Tb2Se3 (space group Pnma, No. 62) | HSE06+D3 | ΔHf: -2.24 eV per atom
MnAs2O4 (space group P4_2/mbc, No. 135) | r2SCAN+U | ΔHf: -1.57 eV per atom